First-principles data

Mg4In3Ga2, (110) film, about 8 Å thick (on the ordered crystal's own axes) / DFT (LDA) / density of states within about 0.2 eV of the Fermi energy: 0.407 states/eV per atom
Ta2NbAsP2 (110) surface (Amm2), 9.5 Å film / DFT-PBEsol / density of states within about 0.2 eV of the Fermi energy: 0.492 states/eV per atom
CoPt2Pd (11-20) surface (R-3m), 5.4 Å film / HSE12 / density of states within about 0.2 eV of the Fermi energy: 0.182 states/eV per atom / spin polarization ratio near the Fermi energy: -9.75 % / largest on-site spin moment: 2.534 μB
eta-AuSn4 (001) surface (Ccce), 9.8 Å film / DFT-PBEsol (remark: doubtful) / density of states within about 0.2 eV of the Fermi energy: 0.451 states/eV per atom
Sr3Zn2Sn4, (110) film, about 9 Å thick (on the ordered crystal's own axes), with Ge for the outermost Sn / DFT (LDA) / density of states within about 0.2 eV of the Fermi energy: 0.425 states/eV per atom
CaCo2Sn2 (101) surface (I4/mmm), 7.8 Å film / DFT-r2SCAN / density of states within about 0.2 eV of the Fermi energy: 0.633 states/eV per atom
MoRu3Ni2 (Amm2) / DFT-PBEsol / density of states within about 0.2 eV of the Fermi energy: 1.032 states/eV per atom
BaPt2As2 (I4/mmm), (100) surface, 6.7 Å film / vdW-DF3-opt2 (remark: doubtful) / density of states within about 0.2 eV of the Fermi energy: 0.524 states/eV per atom
Y5SiSe4 (100) surface (I4/m), 13.6 Å film / DFT-HSE06 (remark: doubtful) / density of states within about 0.2 eV of the Fermi energy: 0.419 states/eV per atom
HfZrTi2N4 (R-3m) / DFT-HSE06 / density of states within about 0.2 eV of the Fermi energy: 0.304 states/eV per atom
Pd4BiAs3 (Imm2), (010) surface, 12.0 Å film / rev-vdW-DF2 / density of states within about 0.2 eV of the Fermi energy: 0.540 states/eV per atom
Zn2ZrGe2 (110) surface (Cmcm), 11.2 Å film / DFT-HSE06 / density of states within about 0.2 eV of the Fermi energy: 0.321 states/eV per atom
Mg6Y2Zr (P6/mmm) / DFT-r2SCAN / density of states within about 0.2 eV of the Fermi energy: 0.879 states/eV per atom
RuIr (001) surface (Pmma), 14.1 Å film / DFT-HSE06 / density of states within about 0.2 eV of the Fermi energy: 0.780 states/eV per atom
Y3Ru2Ni (P4/mmm) / DFT (LDA) / density of states within about 0.2 eV of the Fermi energy: 0.393 states/eV per atom
LaAgPb (11-20) surface (P63mc), 7.3 Å film / DFT-PBEsol / density of states within about 0.2 eV of the Fermi energy: 0.816 states/eV per atom